Computed values

When trigonal SbGa3N2As2 in P3m1 is calculated with LDA, the E_form is -0.2 eV atom⁻¹.

We ran PET-OMAD-S (machine-learned potential) on hexagonal TiNbAlC in P-6m2 and found that its E_form is -0.7 eV atom⁻¹.

When Ca2AuSb in Fm-3m is calculated with LDA, the E_form is -1.0 eV atom⁻¹.

When monoclinic Ge4Sn2S4TeSe in Cm is calculated with PET-OMAD-S (machine-learned potential), the E_form is -0.3 eV atom⁻¹.

We ran r²SCAN on orthorhombic MgZn2Sn3O6 in Fmm2 and found that its E_form is -1.6 eV atom⁻¹.

When RuAl5 in P4/mmm is calculated with HSE (remark: doubtful: it includes the strain energy of another functional's geometry), the E_form is -0.3 eV atom⁻¹.

When Rb2CdF2Cl2 in I4/mmm is calculated with vdW-DF3-opt2, the E_form is -2.3 eV atom⁻¹.

When monoclinic MnCoNi3 in Cm is calculated with LDA (remark: doubtful: it includes the strain energy of another functional's geometry), the E_form is 0.1 eV atom⁻¹.